First-principles data

| Formula | Space group | System | Theory | Long-time d-shell moment in the paramagnet (maximum over sites) [μ_B] | Largest instantaneous d-shell moment m$_{inst}$ [μ_B] | Quasiparticle mass renormalization |
|---|---|---|---|---|---|---|
| orthorhombic La$_2$NiSb | Pnma, orthorhombic | [001] axis strained uniaxially by -2% | PBEsol+DMFT | 0.071 | 1.024 | 1.089 |